PBEsol on r2SCAN geometries run on amorphous Al2O3 film with Mo(110) top and bottom electrodes and 6.2 × 10¹⁴ cm⁻² of extra oxygen, interstitial N (1.3 Å outside the electrode's outer plane; nearest its centre are N at 0.0 Å, Al at 1.9 Å and Mo at 2.0 Å) in a stack (remark: atoms' shifts narrowly missed their lab check; one small model of the interface; the stack has a lower, rebuilt form; includes a wider rearrangement of the stack) finished: defect-induced Al 2p core-level binding-energy shift without final-state effects, for an individual atom 1.9 Å from the defect centre = -0.66 eV, initial-state contribution to the defect-induced Mo 3d binding-energy shift ΔEB of an individual atom 2.0 Å from the defect center (algebraically lower of 2 distinct shifts at that distance) = -0.06 eV, initial-state Mo 3d core-electron binding energy shift (ΔCEBE) induced by the defect on one atom lying 2.0 Å from its centre, the higher in value of 2 classes at that radius = 0.21 eV, defect-induced Mo 3d core-level binding-energy shift without final-state effects, for an individual atom 2.1 Å from the defect centre = 0.45 eV, defect-induced O 1s core-level binding-energy shift without final-state effects, for an individual atom 2.5 Å from the defect centre = -0.41 eV, initial-state contribution to the defect-induced O 1s binding-energy shift ΔEB of an individual atom 2.8 Å from the defect center (algebraically lower of 2 distinct shifts at that distance) = -0.66 eV
transition-state theory on r2SCAN+rVV10 run on α-cristobalite SiO2(101) with 4.9 single silanols per nm², etch step (*O)3Si(CF3) + HF(g) → (*O)2SiF(CF3) + *OH (HF breaking the Si-O back bond), 1.63 nm² cell (remark: this method missed its lab check on barriers) finished: base-10 logarithm of the reaction rate in s⁻¹ per unoccupied site, starting from the gaseous reactant at 1 Torr and 25 °C = -12.0, base-10 logarithm of the reaction rate in s⁻¹ per unoccupied site, starting from the gaseous reactant at 1 Torr and 250 °C = -5.9, base-10 logarithm of the reaction rate in s⁻¹ per unoccupied site, starting from the gaseous reactant at 1 Torr and 600 °C = -2.5, common logarithm of the rate coefficient in s⁻¹ for crossing the barrier from the adsorbed state at 25 °C = -10.3, common logarithm of the rate coefficient in s⁻¹ for crossing the barrier from the adsorbed state at 250 °C = -0.7, common logarithm of the rate coefficient in s⁻¹ for crossing the barrier from the adsorbed state at 600 °C = 4.4
HSE run on 4H-CSi, interstitial Fe atom, minimum-energy configuration at every charge state (remark: not checked against measurements) finished: relaxation volume for q = +1, EF at the VBM = 9.2 Å³, Ω_rel for q = +1 with EF at the conduction-band minimum = 9.6 Å³, linear strain dependence of the formation energy under in-plane biaxial tension on (001), defect charge +1, Fermi level pinned at the valence band edge = -304 meV/%, strain coefficient of the formation energy for uniaxial stress along [100], tension positive, charge state q = +1, EF = VBM = -120 meV/%
r²SCAN run on hafnium at the coincidence-lattice interface between the (111) face of Cu and the (0001) face of Ru, areal solute density 1/0.72 nm⁻², commensurate 13:12 surface cells, θ = 16.1°, ε(Ru) = -2.7%, -2.7% (remark: not checked against measurements; an idealized interface, with no sites tried inside the Ru; the conductor would break within itself first) finished: surface segregation energy of the solute at the Ru fracture surface relative to a substitutional site in bulk Cu (negative = favorable) = -0.72 eV
GGA-PBEsol run on bare ruthenium (0001) substrate, band of the symmetric N-H stretch of NH2 bonded to N and Ru (one mode per cell) at the reacting site after the step N2H4 → NHNH2* + H* (N2H4 dissociates at a bond to H), lateral cell size 1.0 nm² (remark: such values missed their lab check in r2SCAN+rVV10; the product may have lower forms) finished: harmonic frequency = 3254 cm^-1
transition-state theory on HSE06-D3(BJ)//r2SCAN+rVV10 run on amorphous WO3 with 4.1 OH per nm² (a model of tungsten's native oxide), reaction [C2H5O]* + MoO2Cl2 → Cl* + [C2H5O]MoO2Cl at a full inhibitor layer of ethanol (bound by EtOH + OH* → C2H5O* + H2O; 3.4 per nm²), 1.46 nm² cell, gas at 10 Pa (remark: not checked against measurements; from a constrained structure, not a true saddle; one patch of a glass that a learned potential made; the products lie above the transition state; with estimated vibrations) finished: log10(net TOF / s⁻¹) at 250 °C, without competing reactions = -8.6, log10(net TOF / s⁻¹) at 400 °C, without competing reactions = -6.7, log10(net TOF / s⁻¹) at 550 °C, without competing reactions = -5.5
r²SCAN run on wurtzite AlN with 8.33% In on the cation sublattice, σ = 0, Al44In4N48 SQS (one configuration), homogeneous P reversal, wurtzite → h-BN-like → inverted wurtzite (remark: not checked against measurements) finished: switching barrier Eb = 276.1 meV per formula unit, ΔE between final and initial polarization states, E_final − E_initial, with dopants kept on their original sites = 0.1 meV per formula unit, ½ΔP on switching, c-axis component = 132.3 μC/cm2
GGA-PBEsol run on rutile TiO2 supercell (16 formula units) containing 1 oxygen vacancy and 2 Al substituting for Ti, lowest-energy configuration found, (100) film under +2% biaxial strain, space group P1, ideal rutile axes, single domain, 0 K, constant strain (remark: the same calculation in r2SCAN+rVV10 missed its lab check; the rutile cell can't hold a distortion that may lower it; the cell is polar, so this may be a frozen ferroelectric's response; r2SCAN+rVV10 missed a lab check of how strain shifts anatase's soft mode; undoped rutile TiO2 comes out much too soft) finished: polarisation response to a 1 MV/cm field normal to the film, in the more polarisable sense = 6.82 μC/cm2, ESD (1 MV/cm, field normal to film, softer sense) = 3.42 J/cm³
LAK on r2SCAN geometries run on amorphous In-Ga-Zn oxide (In:Ga:Zn = 1:3:2), O atom (bonded to 1 In, 1 Ga and 1 Zn; 3.11 Å from the defect) at an O vacancy holding two H (charge +2; as one H on metal and a hydroxyl; the missing O was bonded to 1 In, 1 Ga and 2 Zn; nearest metals Ga at 1.7 Å, Zn at 2.1 Å, Zn at 2.3 Å, In at 2.8 Å and Ga at 3.5 Å) (remark: such values missed their lab check; a learned potential made the glass) finished: ¹⁷O quadrupolar coupling constant C_Q = 4.96 MHz
r2SCAN on r2SCAN+rVV10 geometries run on clean (010)-oriented NiSi surface (Pnma convention, b shorter than a and c), reacted InMe3 (split into CH3In (on Ni and Si) and 2 × CH3 (on Si)), areal coverage of 0.89 per square nanometer (remark: the thin slab distorts; the surface is metastable, as it has a lower form; other products may be lower) finished: work function Φ of the adsorbate/substrate system = 4.25 eV
ωB97M(2) with measured sublimation enthalpies run on reaction Ir(Me-amd)(CO)2(g) → Ir(s) + CH3NC(CH3)NCH2(g) + 2 CO(g) + 1/2 H2(g), Me-amd: N,N'-dimethylacetamidinate (remark: the same calculation in ωB97M-V missed its lab check) finished: 298 K reaction enthalpy = 2.52 eV
transition-state theory on rev-vdW-DF2//r2SCAN+rVV10 (no better than guessing on published processes) run on pristine W(110) compared with an amorphous Si3N4 surface carrying 4.3 NH2 and 4.3 NH groups per nm², initial uptake of bis(tert-butylimido)bis(dimethylamido)molybdenum after the inhibitor acetic acid (100 Pa; a full layer wherever it stays), precursor partial pressure 10 Pa (remark: this method missed its lab check on sticking probabilities; first steps on ideal surfaces, not a film's selectivity; one patch of a glass that a learned potential made; the slab has a lower form; this approach missed its lab check on selectivity; uptake on Si3N4 is rough; uptake on W(110) is rough) finished: log10 of the uptake rate ratio of W(110) to Si3N4 at 150 °C = -63.5, log10 of the uptake rate ratio of W(110) to Si3N4 at 250 °C = -51.7, log10 of the uptake rate ratio of W(110) to Si3N4 at 350 °C = -43.6
transition-state theory on optB88-vdW//r2SCAN+rVV10 run on Cu(111) (clean surface), reaction [C5H4N]* + RuCp2 → C5H5* + [C5H4N]Ru(C5H5)* (RuCp2 = bis(cyclopentadienyl)ruthenium) at a full inhibitor layer of pyridine (bound by pyridine → C5H4N* + ½ H2; 4.7 per nm²), 10 Pa gas pressure, 1.48 nm² cell (remark: not checked against measurements; from a constrained structure, not a true saddle; with estimated vibrations) finished: log10 of the surface reaction rate constant relative to the adsorbed state, k in s⁻¹, T = 250 °C = -47.1
r2SCAN + transition-state theory with r2SCAN vibrations run on Si adatom on the Rh/Si-terminated (010) surface of MnP-type RhSi, ideal, unreconstructed surface (remark: this method missed its lab check on pure metals' adatoms) finished: log10 of the defect diffusion coefficient in cm²/s at 300 °C perpendicular to [100] = -12.1, log10 [δ_sD_s (cm³/s)] across [100], 100 °C, stoichiometric compound = -29.9, log10 [δ_sD_s (cm³/s)] across [100], 300 °C, stoichiometric compound = -22.8, log10 [δ_sD_s (cm³/s)] across [100], 400 °C, stoichiometric compound = -20.8
scalar-relativistic r2SCAN run on isolated Mo⁰–Lu⁰ atom pair, lowest state identified, spin-unrestricted SCF finished: ⟨S²⟩ value at R = 0.8 Å = 0.75, ⟨S²⟩ value at R = 0.9 Å = 0.75, ⟨S²⟩ value at R = 1 Å = 0.75, ⟨S²⟩ value at R = 1.1 Å = 0.75, ⟨S²⟩ value at R = 1.2 Å = 0.76, ⟨S²⟩ value at R = 1.3 Å = 0.75
RPBE run on pseudomorphic Rh on Re(0001) (remark: the same calculation in r2SCAN+rVV10 missed its lab check on wetting) finished: per-atom energy of deposited monolayer 1 relative to the unstrained bulk metal (negative if the film wets the substrate) = -0.64 eV, energy per atom to add ML 2, referenced to strain-free bulk metal = 0.22 eV, energy per atom to add ML 3, referenced to strain-free bulk metal = -0.02 eV, energy per unit area to cover the bare substrate with one monolayer taken from the bulk metal = -1.54 J m⁻², monolayer binding energy per adatom, relative to atoms in vacuum, for the first ML (> 0 if bound) = 5.63 eV, energy per atom to bury the first monolayer beneath the top substrate layer = 0.62 eV
HSE06 on r2SCAN+rVV10 geometries run on Pca2₁ ZrO2 with 6.25% Ce on the cation sites, ε = +2% (biaxial), (111) film, Zr30Ce2O64 SQS supercell, uniform P reversal, oxygen moving across the cation planes via a Pbcm structure (remark: not checked against measurements) finished: switching barrier Eb = 178.1 meV per formula unit
ωB97X-D3(BJ) run on transition state of the gas-phase silylation Ru(EtCp)2 + SiH4 → Ru(EtCp)(SiH3) + EtCpH, singlet path, step 1 of 2; EtCpH: 1-ethylcyclopentadiene finished: absolute frequency of the imaginary mode = 210 cm^-1, additional inter-reactant Ru–H bond distance = 1.98 Å, MBO of the extra Ru–H bond between the two reactants = 0.19, q_Hirshfeld (first reactant fragment) = 0.08 e
PBEsol with spin–orbit coupling + Boltzmann transport run on TiN/W(100) interface with a thin melt-quenched TiN layer on bcc W, overlayer of 44 atoms/nm², configurational average (n = 2), 161 Å² surface supercell (remark: the same calculation in r2SCAN missed its lab check; a learned potential made the layer; the bare face reconstructs in this cell; so thin a layer can crystallize, which makes the result depend on the cell; a lower electronic state was found but not used) finished: diffusivity of surface scattering, 1 - p (0 if perfectly specular) = 0.720, resistivity increase due to surface scattering times film thickness, per surface, for thick films = 14.55 μΩ cm nm
DD-r2SCAN run on alpha-Al2O3 in R-3c, Si on Al's site next to interstitial O, in its lowest form at each charge (remark: not checked against measurements) finished: ε(+/-) − Ev = 4.98 eV, ∂(ε(+1/-1) − E_VBM)/∂P = 0 meV/GPa, rate of change with pressure of EC − ET for the (+1/-1) level = 51 meV/GPa
r2SCAN+rVV10 run on originally adsorbate-free amorphous InGaZnO4 following an uptake of 1.7 HF per nm², lateral cell area of 1.16 nm² (remark: a rebuilt layer, which a real surface needn't reach; one patch of a glass that a learned potential made) finished: E_vac(modified) − E_vac(unmodified), each relative to the potential deep in the slab = -0.52 eV
RPBE//rev-vdW-DF2 run on decomposition of surface-bound CH2C(O)CC(CH)O to surface-bound CH2C(O)CC(C)O and hydrogen adatom on Mo(110) finished: Ea from the adsorbed reactant = 0.81 eV
B3LYP-D4/C-PCM with 12 explicit outer waters run on aqueous [WO2(C6H4NO2)(OH)(H2O)], octahedral, singlet, ligand bound by 1 carboxyl O and 1 ring N; ligand, in any protonation state: picolinate finished: number of hydrogen bonds accepted from outer-sphere water molecules = 4
DD-PBE0 run on F on O's site in amorphous In-Ga oxide (In:Ga = 1:2), at an O site originally bonded to Ga at 1.88 Å, Ga at 1.91 Å, Ga at 1.95 Å (remark: a learned potential made the glass; not checked against measurements; one site in one model) finished: energy change on filling the oxygen vacancy from ½F2 (charge 0 before and +1 after, Fermi level at the conduction band edge, negative if favourable) = -4.32 eV, energy change on filling the oxygen vacancy from ½F2 (charge +2 before and +1 after, Fermi level at the conduction band edge, negative if favourable) = -5.27 eV